Simulation summary

PET-OMat-S (machine-learned potential) predicts that a neutral missing B atom (site 2 of 2) in FeNiB₂ (No. 38) (24-atom cell, from the pure elements) has a ΔEf of 0.78 eV.